First-principles data

Zr on Al's site in TiAl3 [I4/mmm] (the lowest of the inequivalent sites) was studied in PBEsol on r²SCAN geometries (remark: not checked against measurements), where its solution energy (against bulk Zr and bulk Al) equals 0.47 eV. Within RPBE//rev-vdW-DF2, the reaction PH3* → PH2* + H* on Mo/N-terminated β-Mo2N(001) (remark: the saddle is mainly another motion than the bond's breaking) is found to have an activation barrier from the adsorbed reactant of 0.17 eV and an energy of the transition state relative to the gas-phase reactant of -0.52 eV. Within rev-vdW-DF2, surface-bound CH$_3$ on the mixed Al/Ir-terminated (110) plane of IrAl (1.02 nm² cell) (remark: not checked against measurements; the surface itself rearranges; at best metastable in rev-vdW-DF2; a forced packing, past saturation) is found to have a mean adsorption energy per adsorbate (negative if bound) (13.7 per nm²) of -0.99 eV. Within GGA-PBEsol, cluster of 5 Ir atoms on Cu(111) (lowest form found, unreacted with the surface) (remark: the same calculation in r2SCAN+rVV10 missed its lab check; a larger cell may hold a lower, longer shape) is found to have a binding energy per atom against isolated adatoms (positive if bound) of 1.58 eV, an energy to detach one atom as an isolated adatom of 1.95 eV, an energy per atom relative to the bulk metal of 1.89 eV, a binding energy per atom against free atoms (positive if bound) of 6.48 eV and an energy to split into adsorbed clusters of 3 and 2 atoms of 2.90 eV. Within RPBE//rev-vdW-DF2, SiI$_3$OCH(CH$_3$)$_2$/C49-TiSi$_2$(021) (Si-terminated, a < c < b) (remark: the same calculation in rev-vdW-DF2 missed its lab check) is found to have an adsorption energy (negative if bound) of 0.45 eV and a formation energy (against CH4(g), H2O(g), SiH4(g), HI(g) and H2(g)) of 0.62 eV. Within ωB97M-V//PBE0-D3(BJ), the gas-phase reaction TaBr5 + NH3 → TaBr4(NH2) + HBr (remark: not checked against measurements) is found to have a reaction enthalpy at 298 K of 10.2 kJ/mol, a Gibbs energy of reaction at 298 K and 1 bar of 9 kJ/mol, a Gibbs energy of reaction at 500 K and 1 bar of 7 kJ/mol and a Gibbs energy of reaction at 700 K and 1 bar of 4 kJ/mol. Within r²SCAN-D4//ωB97X-D3(BJ), the gas-phase abstraction Pt(CH3)2(cod) + OH → Pt(CH2)(CH3)(cod) + H2O (cod: 1,5-cyclooctadiene) (remark: the same calculation in ωB97M-V missed its lab check on transition metals' reaction enthalpies) is found to have a reaction enthalpy at 298 K of -94.6 kJ/mol. S$_{\mathrm{i}}$ migration in Al$_3$Sc [No. 221] (under 1 bar each of H2S and H2, as if the solution stayed dilute and no compound formed) was studied in PBEsol + harmonic transition-state theory on rescaled r²SCAN geometries and vibrations (remark: not checked against measurements), where its log10 of the permeability in atoms/(m s) (100 °C) equals -19.2, its log10 of the permeability in atoms/(m s) (400 °C) equals -1.8 and its log10 of the permeability in atoms/(m s) (800 °C) equals 6.4.